First-principles data

With MACE-MPA-0 (machine-learned potential), we obtain for Mg2AsCl (space group R3m) (remark: doubtful: it relaxed to a cell whose proportions differ from the given one's by over 8%) an atomic volume of 28 A^3/atom.
Calculations on CuFe7C2 (space group P4/mmm) with AM05 (remark: doubtful: it includes the strain energy of another functional's geometry) yield an enthalpy of formation of 0.2 eV/atom.
With r2SCAN+rVV10, we obtain for W2GeSiO8 (space group Pmmm) a calculated E_gap of 0.0 eV.
Calculations on PdPtGeSi (space group Pm) (under 10 GPa pressure) with DFT-LDA yield a calculated E_gap of 0.0 eV.
With rev-vdW-DF2, we obtain for Ge2SiC (space group P3m1) (under 1 GPa pressure) a D(E) averaged from about 0.2 eV below to about 0.2 eV above EF of 0.419 states/eV per atom and a Fermi-surface average of vF of 6.186 10⁵ m/s.
Calculations on TiMg (space group Pm-3m) with DFT (PBE) yield a compression modulus of 72 GPa.
Calculations on Ca5Fe4NO13 (space group Pm) with PBE+U yield a net magnetic moment μ of 0.0 μB per atom.
Calculations on SICl (space group R-3) with DFT (PBEsol) yield a mh* (harmonic average over directions) of 0.944 m0.